r2SCAN+rVV10 gives Heusler AlCu2Hf an atomic volume of 14.5 Å³ per atom.
DFT (r2SCAN) predicts that AuGeSc (P63mc) has a formation enthalpy of -0.79 eV/atom.
DFT (r2SCAN) predicts that GaIr2Y2 (Immm) has a formation enthalpy of -0.94 eV/atom.
r2SCAN+rVV10 predicts that a (0001)-oriented surface of Ba2BrCuO2 (R-3m) has a surface energy of 0.58 J m⁻².
DFT (r2SCAN) gives a (110)-oriented surface of Mg2Si2Th (P4/mmm) a workfunction of 3.68 eV.
r2SCAN+rVV10 predicts that Sr2CuO2Cl (R-3m) has a compression modulus of 58 GPa.
DFT (r2SCAN) predicts that the (10-13) surface of ScAuSi (P-6m2) has a surface energy of 1.47 J m⁻².
DFT (r2SCAN) gives a (111)-oriented surface of Ge2Mg2Th (P4/mmm) a surface energy of 1.04 J m⁻².
DFT (r2SCAN) predicts that CoMg26O27 (Fm-3m) has a formation enthalpy of -2.93 eV/atom.
DFT (r2SCAN) gives zinc-blende ZnS (F-43m) a compression modulus of 79 GPa. Measurements on it find a bulk modulus of 76.6 GPa (β).
r2SCAN+rVV10 predicts that ScIn3 (I4/mmm) has a net spin moment of 0.00 Bohr magnetons per atom.
DFT (r2SCAN) gives As26BiGa27 (F-43m) a rigidity modulus of 46 GPa and an E of 114 GPa.
r2SCAN+rVV10 predicts that a (10-10)-oriented surface of hexagonal B2Re (P63/mmc) has a surface energy of 3.73 J m⁻².
DFT (r2SCAN) predicts that Ca15FeS16 (I4/mmm) (remark: the magnetic order is undecided) has a net spin moment of 0.12 Bohr magnetons per atom.
r2SCAN+rVV10 predicts that a (100)-oriented surface of GaOSc3 (Pm-3m) has a surface energy of 1.41 J m⁻².
DFT (r2SCAN) gives β-Ga2O3 a density of 5.93 g/cm3, a formation energy with respect to competing phases of -343 meV atom⁻¹ and an atomisation energy per atom of 4.93 eV/atom. Experiment gives Ga2O3 (C2/m) a density of 5.88 g/cm³ (beta) and a cohesive energy of 4.94 eV per atom (heats of formation).